First-principles data

When rhombohedral BiSb3Te6 [R-3m, #166] (temperature: 600, bands: hse06, doping: 19) is calculated with Boltzmann transport at a constant relaxation time (r²SCAN's bands fitted to HSE06's, with spin-orbit coupling), the Seebeck coefficient at 600 K and an electron concentration of 10¹⁹ cm⁻³ in the constant relaxation time approximation is -108 uV/K, the transport effective mass at an electron density of 10¹⁹ cm⁻³ and 600 K is 0.20 m_0, the N_v*K* (n-type, 10¹⁹ cm⁻³, 600 K) is 2.4, the doping-optimized n-type power factor at 600 K for a 10 fs scattering time is 10.5 μW/(cm K²), the peak thermoelectric power factor (PF) for electrons along the most favorable axis at 600 K with a constant relaxation time of 10 fs is 16.3 μW/(cm K²) and the best-to-worst-axis S²σ ratio at 600 K, at the electron concentration that maximises the best-axis S²σ is 1.5.
We ran Boltzmann transport at a constant relaxation time (r²SCAN's bands fitted to HSE06's, with spin-orbit coupling) on triclinic Pb6Bi4SnTe11Se2 [P-1, #2] (temperature: 600, bands: hse06, doping: 19) and found that its Seebeck coefficient at 600 K and an electron concentration of 10¹⁹ cm⁻³ in the constant relaxation time approximation is -336 uV/K, its transport effective mass at an electron density of 10¹⁹ cm⁻³ and 600 K is 0.26 m_0, its N_v*K* (n-type, 10¹⁹ cm⁻³, 600 K) is 4.5, its doping-optimized n-type power factor at 600 K for a 10 fs scattering time is 26.5 μW/(cm K²), its peak thermoelectric power factor (PF) for electrons along the most favorable axis at 600 K with a constant relaxation time of 10 fs is 30.8 μW/(cm K²) and its best-to-worst-axis S²σ ratio at 600 K, at the electron concentration that maximises the best-axis S²σ is 1.3.
When tetragonal Zn2AuInTe4 [I-42m, #121] (temperature: 600, bands: hse06, doping: 19) is calculated with Boltzmann transport at a constant relaxation time (r²SCAN's bands fitted to HSE06's, with spin-orbit coupling), the Seebeck coefficient at 600 K and an electron concentration of 10¹⁹ cm⁻³ in the constant relaxation time approximation is -105 uV/K, the transport effective mass at an electron density of 10¹⁹ cm⁻³ and 600 K is 0.11 m_0, the N_v*K* (n-type, 10¹⁹ cm⁻³, 600 K) is 0.7, the doping-optimized n-type power factor at 600 K for a 10 fs scattering time is 2.8 μW/(cm K²), the peak thermoelectric power factor (PF) for electrons along the most favorable axis at 600 K with a constant relaxation time of 10 fs is 2.9 μW/(cm K²) and the best-to-worst-axis S²σ ratio at 600 K, at the electron concentration that maximises the best-axis S²σ is 1.1.
When tetragonal CdSb2 [I4122, #98] (temperature: 600, bands: hse06, doping: 19) is calculated with Boltzmann transport at a constant relaxation time (r²SCAN's bands fitted to HSE06's, with spin-orbit coupling), the Seebeck coefficient at 600 K and an electron concentration of 10¹⁹ cm⁻³ in the constant relaxation time approximation is -192 uV/K, the transport effective mass at an electron density of 10¹⁹ cm⁻³ and 600 K is 0.16 m_0, the N_v*K* (n-type, 10¹⁹ cm⁻³, 600 K) is 1.5, the doping-optimized n-type power factor at 600 K for a 10 fs scattering time is 9.4 μW/(cm K²), the peak thermoelectric power factor (PF) for electrons along the most favorable axis at 600 K with a constant relaxation time of 10 fs is 14.1 μW/(cm K²) and the best-to-worst-axis S²σ ratio at 600 K, at the electron concentration that maximises the best-axis S²σ is 2.0.
We ran Boltzmann transport at a constant relaxation time (r²SCAN's bands fitted to HSE06's, with spin-orbit coupling) on cubic Cs4Zn6Ga4SnBi12 [I-43m, #217] (temperature: 600, bands: hse06, doping: 19) and found that its Seebeck coefficient at 600 K and an electron concentration of 10¹⁹ cm⁻³ in the constant relaxation time approximation is -343 uV/K, its transport effective mass at an electron density of 10¹⁹ cm⁻³ and 600 K is 0.70 m_0, its N_v*K* (n-type, 10¹⁹ cm⁻³, 600 K) is 2.8, its doping-optimized n-type power factor at 600 K for a 10 fs scattering time is 25.1 μW/(cm K²), its peak thermoelectric power factor (PF) for electrons along the most favorable axis at 600 K with a constant relaxation time of 10 fs is 25.1 μW/(cm K²) and its best-to-worst-axis S²σ ratio at 600 K, at the electron concentration that maximises the best-axis S²σ is 1.0.
When tetragonal ZnSb2 [P41212, #92] (temperature: 600, bands: hse06, doping: 19) is calculated with Boltzmann transport at a constant relaxation time (r²SCAN's bands fitted to HSE06's, with spin-orbit coupling), the Seebeck coefficient at 600 K and an electron concentration of 10¹⁹ cm⁻³ in the constant relaxation time approximation is -451 uV/K, the transport effective mass at an electron density of 10¹⁹ cm⁻³ and 600 K is 0.65 m_0, the N_v*K* (n-type, 10¹⁹ cm⁻³, 600 K) is 4.1, the doping-optimized n-type power factor at 600 K for a 10 fs scattering time is 33.3 μW/(cm K²), the peak thermoelectric power factor (PF) for electrons along the most favorable axis at 600 K with a constant relaxation time of 10 fs is 44.6 μW/(cm K²) and the best-to-worst-axis S²σ ratio at 600 K, at the electron concentration that maximises the best-axis S²σ is 4.0.
When cubic Ca6Sn2NH [Fm-3m, #225] (temperature: 600, doping: 19) is calculated with a constant relaxation time in r²SCAN with spin-orbit coupling, the Seebeck coefficient at 600 K and an electron concentration of 10¹⁹ cm⁻³ in the constant relaxation time approximation is -283 uV/K and the p-type Seebeck coefficient S (10¹⁹ cm⁻³, 600 K, CRTA) is 401 uV/K.
When monoclinic ordered RuGe0.5Si0.5 [P21, #4] (temperature: 600, bands: hse06, doping: 19) is calculated with Boltzmann transport at a constant relaxation time (r²SCAN's bands fitted to HSE06's, with spin-orbit coupling), the Seebeck coefficient at 600 K and an electron concentration of 10¹⁹ cm⁻³ in the constant relaxation time approximation is -432 uV/K, the transport effective mass at an electron density of 10¹⁹ cm⁻³ and 600 K is 1.90 m_0, the N_v*K* (n-type, 10¹⁹ cm⁻³, 600 K) is 5.9, the doping-optimized n-type power factor at 600 K for a 10 fs scattering time is 73.3 μW/(cm K²), the peak thermoelectric power factor (PF) for electrons along the most favorable axis at 600 K with a constant relaxation time of 10 fs is 76.8 μW/(cm K²) and the best-to-worst-axis S²σ ratio at 600 K, at the electron concentration that maximises the best-axis S²σ is 1.1.